Computed values

r2SCAN+rVV10 gives monoclinic ZrO₂ (P21/c) alloyed with Y and Nb at 3.12% and 3.12% of the metal sites, respectively (fully relaxed Zr₃₀YNbO₆₄ supercell, one special quasi-random structure) an angle between the a and c axes of the monoclinic cell (β) of 99.1 degrees and a volume/cation of 35.06 Å³.
r2SCAN+rVV10 gives monoclinic (P21/c) ZrO2 with La on 6.25% of the cation sites and compensating vacancies on 1.56% of the O sites, with the dopants filling adjacent cation planes in turn, normal to the polar phase's c axis (stress-free, Zr30La2O63 cell) an angle between the a and c axes of the monoclinic cell (β) of 99.2 degrees and a volume/cation of 35.64 Å³.
r2SCAN+rVV10 gives monoclinic Hf₀.₅Zr₀.₅O₂ (P21/c) alloyed with Y and Ta at 3.12% and 3.12% of the metal sites, respectively (fully relaxed Hf₁₅Zr₁₅YTaO₆₄ supercell, one special quasi-random structure) an angle between the a and c axes of the monoclinic cell (β) of 99.1 degrees and a volume/cation of 34.69 Å³.
r2SCAN+rVV10 gives monoclinic (P21/c) ZrO2 with Yb on 18.8% of the cation sites and compensating vacancies on 4.69% of the O sites (stress-free, one quasi-random Zr26Yb6O61 cell) (remark: the monoclinic phase is strongly distorted) an angle between the a and c axes of the monoclinic cell (β) of 97.9 degrees and a volume/cation of 35.52 Å³.
r2SCAN+rVV10 predicts that monoclinic ZrO₂ (space group P21/c) with 12.5% Si on the cation sublattice, the dopants stacked plane by plane in adjacent cation planes perpendicular to the c axis of the polar phase (fully relaxed Zr₂₈Si₄O₆₄ supercell) (remark: the monoclinic phase is strongly distorted) has an angle between the a and c axes of the monoclinic cell (β) of 98.7 degrees and a volume/cation of 34.25 Å³.
r2SCAN+rVV10 gives monoclinic (P21/c) Hf0.5Zr0.5O2 with Ga on 12.5% of the cation sites and Nb on 12.5% of the cation sites (stress-free, one quasi-random Hf12Zr12Ga4Nb4O64 cell) an angle between the a and c axes of the monoclinic cell (β) of 98.5 degrees and a volume/cation of 33.93 Å³.
r2SCAN+rVV10 gives monoclinic (P21/c) HfO₂ where Y and Sc occupy 3.12% and 3.12% of the cation sites and compensating vacancies occupy 1.56% of the O sites (fully relaxed Hf₃₀YScO₆₃ supercell, one special quasi-random structure) an angle between the a and c axes of the monoclinic cell (β) of 99.2 degrees and a volume/cation of 34.42 Å³.
r2SCAN+rVV10 predicts that monoclinic (P21/c) Hf0.5Zr0.5O2 with Yb on 6.25% of the cation sites and compensating vacancies on 1.56% of the O sites (stress-free, one quasi-random Hf15Zr15Yb2O63 cell) has an angle between the a and c axes of the monoclinic cell (β) of 99.1 degrees and a volume/cation of 34.94 Å³.
r2SCAN+rVV10 predicts that monoclinic P21/c Hf₀.₅Zr₀.₅O₂ with 3.12% cation-site Sr doping and 1.56% of O sites vacant for charge compensation (film constrained in plane to the (001) net of the polar phase, biaxially strained by -2%, own lowest-energy orientation, alloy modeled by one Zr₁₆Hf₁₅SrO₆₃ SQS) has an angle between the a and c axes of the monoclinic cell (β) of 97.8 degrees, a volume/cation of 33.85 Å³ and an average biaxial film stress σf (compressive negative) of -9.4 GPa.
r2SCAN+rVV10 gives monoclinic (P21/c) HfO2 (clamped to the polar phase's (011) plane at -1% biaxial strain, in its own lowest orientation) an angle between the a and c axes of the monoclinic cell (β) of 95.5 degrees, a volume/cation of 35.30 Å³ and an average biaxial film stress σf (compressive negative) of 7.9 GPa.
r2SCAN+rVV10 gives monoclinic P21/c HfO₂ with 3.12% cation-site Cd doping and 1.56% of O sites vacant for charge compensation (fully relaxed Hf₃₁CdO₆₃ supercell, one special quasi-random structure) an angle between the a and c axes of the monoclinic cell (β) of 99.4 degrees and a volume/cation of 34.39 Å³.
r2SCAN+rVV10 predicts that monoclinic (P21/c) HfO2 with Se on 6.25% of the anion sites (fully relaxed Hf₃₂O₆₀Se₄ supercell) has an angle between the a and c axes of the monoclinic cell (β) of 97.9 degrees and a volume/cation of 35.94 Å³.
r2SCAN+rVV10 gives monoclinic (P21/c) ZrO2 with In on 12.5% of the cation sites and Ta on 12.5% of the cation sites (stress-free, one quasi-random Zr24In4Ta4O64 cell) an angle between the a and c axes of the monoclinic cell (β) of 98.8 degrees and a volume/cation of 34.72 Å³.
r2SCAN+rVV10 predicts that monoclinic P21/c Hf₀.₇₅Zr₀.₂₅O₂ with 6.25% cation-site Sc doping and 1.56% of O sites vacant for charge compensation (fully relaxed Hf₂₃Zr₇Sc₂O₆₃ supercell, one special quasi-random structure) has an angle between the a and c axes of the monoclinic cell (β) of 99.3 degrees and a volume/cation of 34.43 Å³.
r2SCAN+rVV10 gives Ce-doped m-Hf₀.₅Zr₀.₅O₂ (P21/c), 6.25 cat% Ce (film constrained in plane to the (001) net of the polar phase, biaxially strained by +3%, own lowest-energy orientation, alloy modeled by one Hf₁₅Zr₁₅Ce₂O₆₄ SQS) an angle between the a and c axes of the monoclinic cell (β) of 99.3 degrees, a volume/cation of 35.77 Å³ and an average biaxial film stress σf (compressive negative) of 3.8 GPa.
r2SCAN+rVV10 gives monoclinic (P21/c) Hf₀.₅Zr₀.₅O₂ with Al on 12.5% of cation sites and F on 6.25% of anion sites (fully relaxed Hf₁₄Zr₁₄Al₄O₆₀F₄ supercell, one special quasi-random structure) an angle between the a and c axes of the monoclinic cell (β) of 97.8 degrees and a volume/cation of 34.24 Å³.
r2SCAN+rVV10 predicts that monoclinic ZrO₂ (P21/c) alloyed with Sc and V at 9.38% and 9.38% of the metal sites, respectively (fully relaxed Zr₂₆Sc₃V₃O₆₄ supercell, one special quasi-random structure) has an angle between the a and c axes of the monoclinic cell (β) of 98.5 degrees and a volume/cation of 34.69 Å³.
r2SCAN+rVV10 predicts that HfO₂ in the monoclinic P21/c structure with 6.25% O-site vacancies, uncompensated (fully relaxed Hf₃₂O₆₀ supercell) has an angle between the a and c axes of the monoclinic cell (β) of 99.0 degrees and a volume/cation of 33.93 Å³.
r2SCAN+rVV10 predicts that monoclinic (P21/c) HfO₂ where La and Ge occupy 12.5% and 6.25% of the cation sites and compensating vacancies occupy 3.12% of the O sites (fully relaxed Hf₂₆La₄Ge₂O₆₂ supercell, one special quasi-random structure) (remark: the monoclinic phase is strongly distorted) has an angle between the a and c axes of the monoclinic cell (β) of 98.0 degrees and a volume/cation of 35.25 Å³.
r2SCAN+rVV10 predicts that monoclinic Hf₀.₅Zr₀.₅O₂ (P21/c) alloyed with La and Nb at 12.5% and 12.5% of the metal sites, respectively (fully relaxed Hf₁₂Zr₁₂La₄Nb₄O₆₄ supercell, one special quasi-random structure) has an angle between the a and c axes of the monoclinic cell (β) of 98.5 degrees and a volume/cation of 36.09 Å³.
r2SCAN+rVV10 predicts that monoclinic (P21/c) HfO2 with Zr on 75% of the cation sites (stress-free, one quasi-random Zr24Hf8O64 cell) has an angle between the a and c axes of the monoclinic cell (β) of 99.2 degrees and a volume/cation of 34.83 Å³.
r2SCAN+rVV10 gives monoclinic (P21/c) HfO2 with Yb on 6.25% of the cation sites and compensating vacancies on 1.56% of the O sites (stress-free, one quasi-random Hf30Yb2O63 cell) an angle between the a and c axes of the monoclinic cell (β) of 99.2 degrees and a volume/cation of 34.53 Å³.
r2SCAN+rVV10 predicts that Mo-doped monoclinic Hf₀.₅Zr₀.₅O₂ (P21/c) with 12.5% of cation sites doped and charge-compensating cation vacancies on 6.25% of cation sites (fully relaxed Zr₁₄Hf₁₂Mo₄O₆₄ supercell, one special quasi-random structure) has an angle between the a and c axes of the monoclinic cell (β) of 98.6 degrees and a volume/cation of 34.39 Å³.
r2SCAN+rVV10 predicts that Sn-doped m-Hf₀.₅Zr₀.₅O₂ (P21/c), 6.25 cat% Sn (film constrained in plane to the (001) net of the polar phase, biaxially strained by 0%, own lowest-energy orientation, alloy modeled by one Hf₁₅Zr₁₅Sn₂O₆₄ SQS) has an angle between the a and c axes of the monoclinic cell (β) of 98.5 degrees, a volume/cation of 34.41 Å³ and an average biaxial film stress σf (compressive negative) of -0.3 GPa.